Formula & Space group & System & Theory & Remark & Result \\
\hline
reaction step from Al(CH₃)₃* and RuCl₄* to Al(CH₃)₃Cl* and RuCl₃* on the Ru(0001) facet & - & - & harmonic transition-state theory on r2SCAN+rVV10//rev-vdW-DF2 & the same calculation in rev-vdW-DF2 missed its lab check on barriers; only an estimate, as no saddle converged & common logarithm of the rate constant of the forward reaction in s⁻¹ per site, at 200 °C and unit coverages 10.7; common logarithm of the rate constant of the forward reaction in s⁻¹ per site, at 300 °C and unit coverages 11.1; common logarithm of the rate constant of the forward reaction in s⁻¹ per site, at 400 °C and unit coverages 11.4 \\
complex of ReF$_{6}$ with atomic hydrogen that precedes the gas-phase abstraction yielding ReF$_{5}$ and HF & - & triplet & r2SCAN-D4//ωB97X-D3(BJ) & not checked against measurements; strong spin-orbit coupling is left out & enthalpy at 298 K with respect to the infinitely separated reactants 0.5 kJ mol⁻¹ \\
organosilicate glass (SiCOH) with one methyl group to three Si (modelled as Si30C10O55H30) & - & one triplet O2 molecule, at one cell's lowest site, centred 2.56 Å from the nearest atom of the undisturbed glass, closest contact O to H 2.65 Å & r2SCAN on r2SCAN+rVV10 geometries & not checked against measurements; the glass is a bond-switching model; the search can miss sites where the gas takes an electron or reacts & solution energy E$_{sol}$ (gas-phase reference, negative = bound) -0.08 eV \\
gas-phase ligand exchange Hf(N(CH3)2)4 + AlH3 → HfH(N(CH3)2)3 + AlH2(N(CH3)2) & - & - & collision-limit rate theory on ωB97M-V//ωB97X-D3(BJ) & not checked against measurements; no saddle was found, and the real rate may be far lower; the pair may be trapped as a complex & log10 k$_{∞}$ at 100 °C (upper limit, k$_{∞}$ in cm³ molecule⁻¹ s⁻¹) -9.4; log10 k$_{∞}$ at 200 °C (upper limit, k$_{∞}$ in cm³ molecule⁻¹ s⁻¹) -9.3; log10 k$_{∞}$ at 300 °C (upper limit, k$_{∞}$ in cm³ molecule⁻¹ s⁻¹) -9.3; log10 k$_{∞}$ at 400 °C (upper limit, k$_{∞}$ in cm³ molecule⁻¹ s⁻¹) -9.3 \\
indium gallium zinc oxide & P2/m, #10 & Li$_{\mathrm{Zn}}$-Zn$_{\mathrm{Ga}}$, with its cations ordered, in its lowest form at each charge & HSE06 & its two charges lie on unlike sites or axes; not checked against measurements & transition level ε(+1/0) measured from the VBM 0.13 eV; pressure coefficient of ε(+1/0) − E$_{V}$ -2 meV/GPa; pressure coefficient of E$_{C}$ − ε(+1/0) 25 meV/GPa \\
zinc-blende aluminium arsenide & F-43m, #216 & Mg$_{\mathrm{Al}}$ center, charge -1, no free-carrier scattering, 1e20 defects/cm³ & r2SCAN + T-matrix and Boltzmann transport & this method missed its lab check on dopants that give free carriers & lattice thermal conductivity κ$_{L}$ at 300 K in the mass-only approximation for defect scattering 99.9 W/(m K) \\
atomic B adsorbed on Mo(321) & - & - & rev-vdW-DF2 & - & adsorbate net charge from Bader charge analysis -0.74 e; work function shift on adsorption at 1 adsorbate per 1.11 nm² 0.09 eV; highest unscaled harmonic adsorbate frequency ω$_{max}$ 495 1/cm \\
pseudomorphic Ta overlayer on Pt(110) & - & 2 monolayers & r2SCAN+rVV10 & the program warned about an electronic state; the slab's magnetism may be an artefact & surface work function 4.19 eV; minimum interatomic distance between the first monolayer and substrate Pt 2.72 Å; QTAIM (Bader) charge per atom of the first layer 0.87 e; absolute Hirshfeld spin moment per atom of the top layer 0.44 Bohr magnetons; top-layer d-band center, ε$_{d}$ − E$_{F}$ 0.94 eV \\
complex of ScBr$_{3}$ with atomic hydrogen that precedes the gas-phase abstraction yielding ScBr$_{2}$ and HBr & - & doublet & PBE0-D3(BJ)//ωB97X-D3(BJ) & not checked against measurements & enthalpy at 298 K with respect to the infinitely separated reactants -36.5 kJ mol⁻¹ \\
OH-terminated amorphous Al$_{2}$O$_{3}$ (7.2 OH nm⁻²) & - & (tert-butyl)phosphine adsorbed, 1.11 nm² cell & r2SCAN+rVV10 & one patch of a glass that a learned potential made; the slab has a lower form & shortest adsorbate–surface P–Al distance (P of the adsorbate, Al of the surface) 2.58 Å; Bader charge of the adsorbate 0.05 e \\
reaction Ni(tmeda)Cl* → Ni(tmeda)* + Cl* on Ni/Si-terminated NiSi(111) & - & tmeda: tetramethylethylenediamine & optB88-vdW//rev-vdW-DF2 & this method puts whole depositions too far uphill & reaction energy relative to isolated adsorbed species, without coadsorbate interactions -0.81 eV \\
CH$_{3}$-functionalized α-cristobalite SiO$_{2}$(101) with 4.9 Si–CH$_{3}$ sites/nm² & - & surface C atom (bonded to 3 H, and to N of the adsorbate; 2.3 Å above the adsorbate-free surface's top heavy atom) beside reacted Sn(NMe2)4 (split into C7H21N3Sn (with CH3 from the slab, with no bond to the surface) and C2H6N (on Si)), coverage 0.61 per nm² & r2SCAN+rVV10 & other products may be lower & minimum C–H bond length 1.09 Å; longest C–H bond length 1.10 Å; bond length between surface C and adsorbate N 1.46 Å \\